| Compound | Space group | System | Theory | Remark | Result |
|---|---|---|---|---|---|
| alpha-Al2O3 | R-3c | C on Al's site next to a vacancy of O, net spin 1 μB at charge 0 and 2 μB at charge -1 | HISS | it has rearranged away from the named sites; one charge is never the lowest (negative U); the same atoms are lower as another defect; this method missed its lab check | acceptor ionization energy (0/-) 4.99 eV; (0/-) thermodynamic transition level below the conduction band edge 4.45 eV |
| zircon-type HfSiO₄ | - | gold-on-hafnium substitution | G0W0 from r²SCAN + r²SCAN relaxation energies | spin-orbit coupling matters here, and is left out; less sure for a partly filled d or f shell; the host's gap may be too narrow; a doubtful quasiparticle; not converged with the cell's size; not checked against measurements | acceptor ionization energy (0/-) 1.86 eV |
| adatom of Ni on the Se face of free-standing Janus 2H-MoSSe monolayer | - | - | HSE06 | such values missed their lab check | (+/0) thermodynamic transition level above the valence band edge 0.77 eV; donor ionization energy (+/0) 1.34 eV; position of the +1/0 defect transition level relative to E_vac -5.30 eV |
| MgZnO2 | Pmc21 | Co on Mg's site, an ordered alloy | DD-RSH-CAM | less sure for a partly filled d or f shell; the host's gap may be too wide; this method missed its lab check | (3+/+) thermodynamic transition level above the valence band edge 0.57 eV; (3+/+) thermodynamic transition level below the conduction band edge 5.16 eV; (+/0) thermodynamic transition level above the valence band edge 2.81 eV; donor ionization energy (+/0) 2.92 eV |
| an extra Mo atom in borophosphosilicate glass with three B and two P to 14 Si | - | mean over cells' lowest sites | HSE06 on r²SCAN geometries | not checked against measurements; the glass is a bond-switching model | (3+/2+) thermodynamic transition level above the valence band edge 0.93 eV; (2+/+) thermodynamic transition level above the valence band edge 3.41 eV; (+/0) thermodynamic transition level above the valence band edge 3.64 eV |
| c-In₂O₃ | - | tellurium-on-oxygen substitution, lowest-energy configuration for each charge state | r²SCAN | not checked against measurements | (2+/0) thermodynamic transition level above the valence band edge 1.48 eV; pressure coefficient of ε(+2/0) − E_V 7 meV/GPa; pressure coefficient of the (+2/0) transition level relative to the conduction band, as depth below the CBM 27 meV/GPa |
| Ir interstitial in hydrogenated amorphous silicon carbonitride (a-SiCN:H, 21 at.% H) | - | most stable site in each amorphous cell, cell-averaged | r²SCAN+rVV10 on r²SCAN geometries | not checked against measurements; the glass is a bond-switching model; the guest binds to a flaw of the glass in some cells; a charge between them is left out, as it didn't stay on the guest | (+/-) thermodynamic transition level above the valence band edge 1.63 eV |
| extra Rh atom in borophosphosilicate glass at a 3:2:14 ratio of B to P to Si | - | most stable site in each amorphous cell, cell-averaged | HSE06 on r²SCAN geometries | not checked against measurements; the glass is a bond-switching model | (2+/+) thermodynamic transition level above the valence band edge 1.37 eV; (+/0) thermodynamic transition level above the valence band edge 4.36 eV; acceptor ionization energy (0/-) 4.65 eV |
| orthorhombic Ta₃N₅ | - | bismuth-on-tantalum substitution, Wyckoff position 4c, coordinated by 6 N at an average distance of 2.08 Å | HSE06 | spin-orbit coupling matters here, and is left out | (4+/0) thermodynamic transition level above the valence band edge 0.60 eV; (4+/0) thermodynamic transition level below the conduction band edge 1.67 eV; (0/2-) thermodynamic transition level above the valence band edge 1.38 eV; (0/2-) thermodynamic transition level below the conduction band edge 0.89 eV |
| beta-Si₃N₄ | - | complex of a hafnium-on-silicon substitution and a nitrogen-site vacancy, N site, CN = 3 (Si), d_avg = 1.73 Å, M = 0 μB (q = +3), 1 μB (q = +2), metastable at q = +2 | DD-r²SCAN | one charge is never the lowest (negative U) | (3+/2+) thermodynamic transition level above the valence band edge 0.82 eV; (3+/2+) thermodynamic transition level below the conduction band edge 6.14 eV |
| cubic Y₂O₃ | - | complex of an aluminum-on-yttrium substitution and the oxygen self-interstitial, lowest-energy configuration for each charge state | DD-r²SCAN | not checked against measurements | (0/2-) thermodynamic transition level above the valence band edge 3.05 eV; pressure coefficient of ε(0/-2) − E_V 43 meV/GPa; pressure coefficient of the (0/-2) transition level relative to the conduction band, as depth below the CBM -14 meV/GPa |
| tetragonal HfO₂ | P4₂/nmc | iridium-on-hafnium substitution | HSE06 | spin-orbit coupling matters here, and is left out; less sure for a partly filled d or f shell; an unsure finite-size correction; the host's gap may be too narrow | (7+/6+) thermodynamic transition level above the valence band edge 0.65 eV; (7+/6+) thermodynamic transition level below the conduction band edge 5.69 eV |
| Si-I | - | complex of boron on a lattice site and nitrogen on a lattice site, net magnetization 0 μB (q = 0), 1 μB (q = -1) | HISS | this method missed its lab check | acceptor ionization energy (0/-) 1.21 eV; (0/-) thermodynamic transition level below the conduction band edge 0.21 eV |
| zinc-blende ZnSe | F4̄3m | arsenic-on-selenium substitution, net magnetization 0 μB (q = +1), 1 μB (q = 0) | HSE06 | - | (+/0) thermodynamic transition level above the valence band edge 0.20 eV; donor ionization energy (+/0) 2.22 eV |
| wurtzite AlN | P63mc | S on N's site next to a vacancy of Al, net spin 3 μB at charge +1 and 2 μB at charge 0 | r²SCAN | the spin is unsure; this method missed its lab check | (+/0) thermodynamic transition level above the valence band edge 1.07 eV; donor ionization energy (+/0) 3.84 eV |
| Hf substituting for Mo next to O substituting for S in free-standing single-layer 2H-MoS₂ | - | - | r²SCAN+rVV10 + SOC | such values missed their lab check | (-/2-) thermodynamic transition level above the valence band edge 1.75 eV; (-/2-) thermodynamic transition level below the conduction band edge -0.02 eV; position of the -1/-2 defect transition level relative to E_vac -4.37 eV |
| antiferrodistortive SrTiO₃ | - | copper-on-titanium substitution, net magnetization 2 μB (q = -1), 1 μB (q = -2) | HSE06 | depends on the cell's size; may include a distortion of the host itself | (-/2-) thermodynamic transition level above the valence band edge 1.24 eV; (-/2-) thermodynamic transition level below the conduction band edge 2.11 eV |
| monoclinic ZrO₂ | P2₁/c | complex of a magnesium-on-zirconium substitution and a tantalum-on-zirconium substitution, lowest-energy configuration for each charge state | r²SCAN | its two charges lie on unlike sites or axes; one charge would lose its carrier to a band; not checked against measurements | (-/2-) thermodynamic transition level above the valence band edge 4.23 eV; pressure coefficient of ε(-1/-2) − E_V 13 meV/GPa; pressure coefficient of the (-1/-2) transition level relative to the conduction band, as depth below the CBM -13 meV/GPa |
| ordered Hf₀.₅Zr₀.₅O₂ | P1̄ | strontium-on-zirconium substitution, ordered alloy | r²SCAN with HSE06 band edges + a polaron self-interaction correction | a charge may not be stable; the host's gap may be too narrow; the carriers probably lie mostly on the host's atoms | (-/2-) thermodynamic transition level above the valence band edge 1.35 eV; (-/2-) thermodynamic transition level below the conduction band edge 4.03 eV |
| an adatom of Hf on free-standing monolayer 1T-SnS2 | - | - | rev-vdW-DF2 | depends on the cell's size; the adatom has sunk in, nearly as a split interstitial; a carrier spreads over the cell; the same atoms are lower as another defect; such values missed their lab check | (+/0) thermodynamic transition level above the valence band edge 0.99 eV; donor ionization energy (+/0) 0.49 eV; position of the +1/0 defect transition level relative to E_vac -5.95 eV |
| monoclinic As₂Se₃ | C2/m | palladium-on-arsenic substitution, 4i Wyckoff site, 3 Se neighbours, mean distance 2.47 Å | r²SCAN+rVV10 with HSE06 band edges + a polaron self-interaction correction | less sure for a partly filled d or f shell; may be too deep; a charge may not be stable; this method missed its lab check | (-/2-) thermodynamic transition level above the valence band edge 0.55 eV; (-/2-) thermodynamic transition level below the conduction band edge 0.51 eV; (2-/3-) thermodynamic transition level above the valence band edge 0.64 eV; (2-/3-) thermodynamic transition level below the conduction band edge 0.42 eV |
| Ti_ad on free-standing ML 2H-WSe₂ at 4% tensile biaxial strain | - | - | HSE06 | a charge is only barely stable; such values missed their lab check | (2+/+) thermodynamic transition level above the valence band edge 0.13 eV; (2+/+) thermodynamic transition level below the conduction band edge 1.35 eV; position of the +2/+1 defect transition level relative to E_vac -5.46 eV |
| cubic ordered In₀.₂₅Al₀.₇₅P | P4̄3m | molybdenum-on-aluminum substitution, ordered alloy | r²SCAN with HSE06 band edges | less sure for a partly filled d or f shell; the host's gap may be too narrow | (+/0) thermodynamic transition level above the valence band edge 1.38 eV; donor ionization energy (+/0) 1.02 eV; acceptor ionization energy (0/-) 2.13 eV; (0/-) thermodynamic transition level below the conduction band edge 0.27 eV |
| quartz (SiO₂) | P3₂21 | complex of a nitrogen-on-oxygen substitution and a lithium interstitial defect, lowest-energy configuration for each charge state | r²SCAN | not checked against measurements | (+/0) thermodynamic transition level above the valence band edge 1.52 eV; pressure coefficient of ε(+1/0) − E_V 22 meV/GPa; pressure coefficient of the (+1/0) transition level relative to the conduction band, as depth below the CBM 71 meV/GPa |
| Cl-adatom defect on free-standing monolayer GeSe in the puckered phase | - | - | r²SCAN+rVV10 | such values missed their lab check | (+/-) thermodynamic transition level above the valence band edge 0.45 eV; (+/-) thermodynamic transition level below the conduction band edge 1.15 eV; position of the +1/-1 defect transition level relative to E_vac -4.53 eV |
| Ag interstitial in amorphous SiBCN with an H content of 8% | - | most stable site in each amorphous cell, cell-averaged | DD-PBE0 on r²SCAN geometries | not checked against measurements; the glass is a bond-switching model; the guest binds to a flaw of the glass in some cells; a charge between them is left out, as it didn't stay on the guest | (+/-) thermodynamic transition level above the valence band edge 2.17 eV |
| cubic BAs | - | niobium-on-boron substitution | HSE06 | less sure for a partly filled d or f shell; a charge may not be stable | (2+/+) thermodynamic transition level above the valence band edge 0.03 eV; (2+/+) thermodynamic transition level below the conduction band edge 1.80 eV; (-/2-) thermodynamic transition level above the valence band edge 1.70 eV; (-/2-) thermodynamic transition level below the conduction band edge 0.13 eV |
| 4H-SiC | P6₃mc | complex of a germanium-on-silicon substitution and a silicon-site vacancy, on two quasi-cubic Si lattice sites, total spin moment 2 μB in the -2 charge state and 1 μB in the -3 charge state | r²SCAN | the spin is unsure; the pair isn't bound at some charges; this method missed its lab check | (2-/3-) thermodynamic transition level above the valence band edge 2.37 eV; (2-/3-) thermodynamic transition level below the conduction band edge 0.24 eV |
| hexagonal GeO₂ | - | cadmium-on-germanium substitution | DD-RSH-CAM | a charge may not be stable; the host's gap may be too wide | (+/0) thermodynamic transition level above the valence band edge 4.03 eV; donor ionization energy (+/0) 4.35 eV; acceptor ionization energy (0/-) 4.18 eV; (0/-) thermodynamic transition level below the conduction band edge 4.19 eV |
| borosilicate glass with four B for every 15 Si, containing one interstitial Rh atom | - | most stable site in each amorphous cell, cell-averaged | DD-PBE0 on r²SCAN geometries | not checked against measurements; the glass is a bond-switching model | (3+/2+) thermodynamic transition level above the valence band edge 0.49 eV; (2+/+) thermodynamic transition level above the valence band edge 2.99 eV; (+/0) thermodynamic transition level above the valence band edge 6.71 eV; acceptor ionization energy (0/-) 7.70 eV |
| zircon (ZrSiO₄) | - | tantalum interstitial defect | r²SCAN with HSE06 band edges | a lower state may be missing; spin-orbit coupling matters here, and is left out; less sure for a partly filled d or f shell; an unsure finite-size correction; the host's gap may be too narrow | (5+/4+) thermodynamic transition level above the valence band edge 2.48 eV; (5+/4+) thermodynamic transition level below the conduction band edge 3.97 eV; (4+/3+) thermodynamic transition level above the valence band edge 2.82 eV; (4+/3+) thermodynamic transition level below the conduction band edge 3.63 eV; (3+/2+) thermodynamic transition level above the valence band edge 3.64 eV; (3+/2+) thermodynamic transition level below the conduction band edge 2.81 eV |
| cubic ordered Ga₀.₂₅Al₀.₇₅P | P4̄3m | rhodium-on-aluminum substitution, ordered alloy | DD-RSH-CAM | less sure for a partly filled d or f shell | (+/0) thermodynamic transition level above the valence band edge 0.83 eV; donor ionization energy (+/0) 1.63 eV; acceptor ionization energy (0/-) 1.20 eV; (0/-) thermodynamic transition level below the conduction band edge 1.26 eV |